Simulation summary

When P at a vacancy trap site in W (tungsten) in Im-3m (vacancies in equilibrium, under 1 bar of P2, if no compound forms) is calculated with r²SCAN+rVV10 on rescaled r²SCAN geometries (remark: not checked against measurements), the log10 of the solubility in P atoms per host atom (100 °C) is -7.7, the log10 of the solubility in P atoms per host atom (400 °C) is -5.9 and the log10 of the solubility in P atoms per host atom (800 °C) is -5.0. We ran r²SCAN+rVV10 on rescaled r²SCAN geometries on P trapped at a vacancy in Mo in Im-3m (vacancies in equilibrium, under 1 bar of P2, if no compound forms) (remark: not checked against measurements; beyond the dilute limit, so only a formal value) and found that its log10 of the solubility in P atoms per host atom (100 °C) is 10.8, its log10 of the solubility in P atoms per host atom (400 °C) is 4.3 and its log10 of the solubility in P atoms per host atom (800 °C) is 1.3.